Computed values

crystal & symmetry & case & theory & remark & result \\
\hline
L12 PtCu$_3$ & - & Mn$_{\mathrm{Cu}}$, 1/24 substitution & DFT-PBEsol & - & ΔE$_{sub}$ -0.2 eV \\
PtSSe & P2$_1$/m, No. 11 & neutral Vac$_{\mathrm{Pt}}$, 24-atom cell, chemical potentials of the pure elements & r²SCAN+rVV10 & doubtful: it includes the strain energy of another functional's geometry & E$_f$ 3.0 eV \\